Formula, Space group, System, Functional, Remark, Result
Ti3Ru, Immm, "(010) surface, 4.4 Å film", r2SCAN meta-GGA, -, calculated bandgap 0.00 eV
Pt7Sc, Fm-3m, "neutral Pt monovacancy (next to 12 Pt), 32-site supercell, μ_Sc at the Sc-rich limit", AM05, doubtful: it includes the strain energy of another functional's geometry, formation enthalpy 1.62 eV
Hf2S2Se4Ti, P-3m1, "neutral Ti monovacancy, 36-site supercell, all Δμ = 0 relative to the elemental phases", PET-OMat-S (machine-learned potential), doubtful: it includes the strain energy of another functional's geometry, formation enthalpy 7.04 eV
CuV9(010) slab, Cmmm, thickness t = 4.0 Å, HSE06 hybrid DFT, doubtful: it includes the strain energy of another functional's geometry, surface formation energy 2.48 J/m2
Ir2Ta, Pnma, "Ta-site Ti, 1-in-8 replacement", HSE06 hybrid DFT, -, average DOS within approximately ±0.4 eV of the Fermi level 0.364 states/eV per atom
Hf3S8Sr2, C2/m, -, r2SCAN meta-GGA, -, unit-cell edge length a 14.32 Å; b-axis lattice constant 7.570 Å; unit-cell edge length c 6.477 Å
A15 SnTa3, -, "Sn-site Ca, 1-in-8 replacement", HSE06 hybrid DFT, -, energy of substitution 4.30 eV
Bi4GeO10Si, Cm, -, GW (G₀W₀@HSE06), -, calculated bandgap 4.29 eV
AuCsSe2Te, C2/c, "neutral Te monovacancy, 30-atom supercell", HSE06 hybrid DFT, -, calculated maximum bandgap in the neighbourhood of the Fermi energy 1.720 eV; calculated electronic gap between occupied and empty levels 1.720 eV
Cl2H3Rb5, C2/m, "neutral H monovacancy (6-fold site), 30-site supercell, all Δμ = 0 relative to the elemental phases", DFT-LDA, doubtful: it includes the strain energy of another functional's geometry, formation enthalpy 0.70 eV
CuFePd3(100) slab, Cmcm, thickness t = 3.9 Å, DFT (PBEsol), -, vacuum work function 5.04 eV
AgSn4, C2/m, "neutral Sn vacancy, 30-atom cell, Sn-rich", DFT (PBEsol), -, formation enthalpy 0.73 eV
FrPbSb, C2/m, "(110) surface, 8.6 Å film", HISS, -, calculated direct band gap 0.904 eV
MoPtRh, I4mm, "neutral Rh-on-Pt antisite, 27-site supercell, all Δμ = 0 relative to the elemental phases", DFT (PBEsol), -, formation enthalpy 0.24 eV
In6PSb5, Cm, -, r2SCAN meta-GGA, -, unit-cell edge length a 15.12 Å; b-axis lattice constant 4.561 Å; unit-cell edge length c 12.89 Å
AlGa2In2N5, I-4m2, "neutral H interstitial, 50-atom supercell", HSE06 hybrid DFT, -, calculated maximum bandgap in the neighbourhood of the Fermi energy 1.784 eV; calculated electronic gap between occupied and empty levels 0.000 eV
HfN4Ti4(001) slab, I4/m, thickness t = 6.3 Å, HSE06 hybrid DFT, -, average DOS within approximately ±0.2 eV of the Fermi level 0.247 states/eV per atom
W2SSeTe2, P3m1, "neutral S vacancy, 24-atom cell, from the pure elements", rev-vdW-DF2, -, formation enthalpy 4.04 eV
FePt2(001) slab, I4/mmm, thickness t = 11.3 Å, HSE06 hybrid DFT, -, average DOS within approximately ±0.2 eV of the Fermi level 0.414 states/eV per atom; spin polarization near the Fermi level -30.67 %; largest on-site spin moment 3.536 μ_B
Ir2MnTe6(010) slab, C2/m, thickness t = 4.0 Å, r2SCAN meta-GGA, -, mean distance to the closest neighbouring atom 2.558 Å; height difference between the highest and lowest nuclei in the film 3.259 Å; minimum distance between any two atoms 2.519 Å
AlHfLiPt, F-43m, "Al-site Cd, 1-in-8 replacement", r2SCAN meta-GGA, -, largest on-site spin moment 0.097 μ_B
Ge2Si2TaW(110) slab, P4/mmm, thickness t = 11.6 Å, HSE12s+SOC, -, vacuum work function 4.40 eV
Al5CoCu2Ni2, P4mm, -, DFT (PBEsol), -, net magnetic moment μ 0.04 μB per atom
Ga8Ni6Zn, R-3, "neutral Ga interstitial, 30-site supercell, all Δμ = 0 relative to the elemental phases", PET-OMat-S (machine-learned potential), -, formation enthalpy 0.67 eV